We ran HSE06 on Mg₃NiIn₃Ge₂ in #189 and found that its calculated band-gap energy is 0.0 eV.

When NbWTe4 in Cm is calculated with rev-vdW-DF2, the calculated band-gap energy is 0.0 eV.